We ran MACE-MPA-0 (machine-learned potential) on Zn2Ga2O5 in R3m, #160 (+1.5% biaxial strain in the (10-10) plane) and found that its ΔE vs. the undeformed cell is 3.041 meV per atom and its average in-plane stress (σ_xx + σ_yy)/2 (tensile > 0) is 2.822 GPa.
When rhombohedral Al4C3 in R-3m (-4.5% uniaxial strain along [1-100], other dimensions held) is calculated with CHGNet 0.3.0 (machine-learned potential), the ΔE vs. the undeformed cell is 17.37 meV per atom and the longitudinal stress in uniaxial tension (+) or compression (−) is -10.94 GPa.
When WC-type hafnium monosulfide (+2.4% biaxial strain in the (11-20) plane, other dimensions held) is calculated with PET-MAD-S 1.6 (machine-learned potential), the ΔE vs. the undeformed cell is 21.66 meV per atom and the average in-plane stress (σ_xx + σ_yy)/2 (tensile > 0) is 8.134 GPa.
When MgAs2O6 in P-31m, #162 (-1.6% uniaxial strain along [11-20]) is calculated with LDA, the ΔE vs. the undeformed cell is 2.310 meV per atom and the longitudinal stress in uniaxial tension (+) or compression (−) is -4.572 GPa.
When Al4PAs3 in P-4m2, #115 (+3% biaxial strain in the (001) plane) is calculated with GFN1-xTB (tight binding), the ΔE vs. the undeformed cell is 9.181 meV per atom and the average in-plane stress (σ_xx + σ_yy)/2 (tensile > 0) is 2.170 GPa.
When CoPdGe4 in R-3m, #166 (-2% biaxial strain in the (0001) plane) is calculated with PET-OMat-S (machine-learned potential), the ΔE vs. the undeformed cell is 6.948 meV per atom and the average in-plane stress (σ_xx + σ_yy)/2 (tensile > 0) is -3.257 GPa.
We ran r2SCAN+SOC on MgGaAlSeS2Te in P1 (-1.6% biaxial strain in the (001) plane) and found that its ΔE vs. the undeformed cell is 1.961 meV per atom and its average in-plane stress (σ_xx + σ_yy)/2 (tensile > 0) is -0.785 GPa.
When RuCo2Ni2 in R-3m, #166 (+1.6% biaxial strain in the (0001) plane) is calculated with MACE-MPA-0 (machine-learned potential), the ΔE vs. the undeformed cell is 8.840 meV per atom and the average in-plane stress (σ_xx + σ_yy)/2 (tensile > 0) is 7.180 GPa.
We ran rVV10 on Ga2Se2S in Cm, #8 (-4.5% biaxial strain in the (100) plane, other dimensions held) and found that its ΔE vs. the undeformed cell is 42.95 meV per atom and its average in-plane stress (σ_xx + σ_yy)/2 (tensile > 0) is -7.268 GPa.
When calcite (calcium carbonate) (+1.5% biaxial strain in the (10-10) plane) is calculated with r²SCAN, the ΔE vs. the undeformed cell is 1.611 meV per atom and the average in-plane stress (σ_xx + σ_yy)/2 (tensile > 0) is 1.669 GPa.
We ran PBEsol on orthorhombic zinc germanium nitride in Pna21, #33 (+2.25% biaxial strain in the (001) plane, other dimensions held) and found that its ΔE vs. the undeformed cell is 14.95 meV per atom and its average in-plane stress (σ_xx + σ_yy)/2 (tensile > 0) is 8.936 GPa.
When In3Ga2P4As in Imm2, #44 (-1.5% biaxial strain in the (001) plane) is calculated with SevenNet-0 (machine-learned potential), the ΔE vs. the undeformed cell is 3.141 meV per atom and the average in-plane stress (σ_xx + σ_yy)/2 (tensile > 0) is -1.374 GPa.